Computed values

W<sub>3</sub>TiHf<sub>2</sub>C<sub>2</sub> (P3m1), (0001) biaxial strain, ε = +1.5%
functional: r²SCAN
DOS near E<sub>F</sub> (about ±0.2 eV): 0.872 states/eV per atom
E(ε) − E(0): 7.586 meV atom⁻¹
mean biaxial stress (tension positive): 5.535 GPa

Al5As4Sb (I-4)
functional: r²SCAN+D3(BJ)
enthalpy of formation: -0.52 eV atom⁻¹

Al<sub>3</sub>Cu<sub>2</sub>NiZrSc<sub>2</sub> (Amm2)
functional: r²SCAN+rVV10
DOS near E<sub>F</sub> (about ±0.2 eV): 0.497 states/eV per atom

Ta<sub>2</sub>BaAs<sub>2</sub>O<sub>11</sub> (R-3m)
functional: r²SCAN
electron effective mass: 0.68 m0

Sn<sub>3</sub>MgN<sub>4</sub> (I4/mmm)
functional: RPA@r²SCAN
enthalpy of formation: 0.17 eV atom⁻¹

PtNi<sub>3</sub>Nb<sub>6</sub> (Amm2), pressurized to 8 GPa
functional: vdW-DF-C09
theoretical bandgap: 0.00 eV

MgGaZn<sub>2</sub> (Pmma), +2% strain along [001], no Poisson relaxation
functional: r²SCAN+SOC
DOS near E<sub>F</sub> (about ±0.2 eV): 0.301 states/eV per atom

LuNi4Ga2Al (R-3m), +1% biaxial strain in the (10-10) plane
functional: r²SCAN
unit-cell edge length a: 4.021 Å
c lattice constant: 23.56 Å
mass density: 8.623 g/cm3
⟨d<sub>NN</sub>⟩: 2.424 Å
shortest Ga–neighbor distance in the first coordination shell: 2.372 Å
d<sub>max</sub> from Ga to its first coordination shell: 3.155 Å

Bi<sub>2</sub>S<sub>3</sub> (P31c)
functional: PBEsol
theoretical min. direct gap: 0.464 eV
measured: Bi2S3 (Pnma): smallest direct gap = 1.7 eV (electrodeposited film)

InAl4NSb4 (R3m)
functional: PBEsol
DOS near E<sub>F</sub> (about ±0.2 eV): 0.147 states/eV per atom

C7H6ClNO2 (P-1), at 6 GPa
functional: rVV10
hole effective mass (harmonic mean over directions): 2.366 m0

CoO (F-43m), tetrahedral magnetic structure
functional: rVV10
magnetization M: 0.00 μB/atom

NbHfS<sub>3</sub>Te (P3m1)
functional: rev-vdW-DF2
enthalpy of formation: -1.16 eV atom⁻¹

In<sub>2</sub>NSb (P3m1)
functional: SCAN
DOS near E<sub>F</sub> (about ±0.2 eV): 0.338 states/eV per atom

Al2InGaSe2S2 (P1)
functional: r²SCAN+D3(BJ)
hole effective mass (harmonic mean over directions): 0.421 m0
energy measured from that of the Cm ordering with an unlike-pair fraction of 0%: -6.175 meV atom⁻¹

BiCu<sub>6</sub>SbSe<sub>8</sub> (Amm2), (001) biaxial strain, ε = +3.6%
functional: PET-MAD-S 1.6 (machine-learned potential)
V/N: 23.5 Å³/atom

Mo2TiS6 (P-31m)
functional: r²SCAN
remark: doubtful: it includes the strain energy of another functional's geometry
enthalpy of formation: -0.94 eV atom⁻¹

InCs<sub>2</sub>F<sub>5</sub> (P4/mmm)
functional: r²SCAN
electron effective mass: 0.61 m0

Mn<sub>3</sub>LiC (Pm-3m)
functional: SevenNet-l3i5 (machine-learned potential)
enthalpy of formation: -0.05 eV atom⁻¹

Ru<sub>6</sub>MoCr (P-6m2), uniaxially strained by +2% along [11-20]
functional: PBEsol
theoretical bandgap: 0.00 eV

Hg<sub>2</sub>MgSSe<sub>2</sub> (P3m1)
functional: vdW-DF-cx
DOS near E<sub>F</sub> (about ±0.2 eV): 0.344 states/eV per atom

CdVF6 (Fm-3m), no spin
functional: PBEsol
total energy referenced to the ferromagnetically initialised calculation: 240.2 meV per V atom

SmSF (P4/nmm), at 4 GPa
functional: PBEsol
magnetization M: 1.67 μB/atom

SbF<sub>3</sub> (Ama2)
functional: evGW0@PBEsol
theoretical min. direct gap: 7.667 eV
median of the energy distribution of optical transitions: 10.86 eV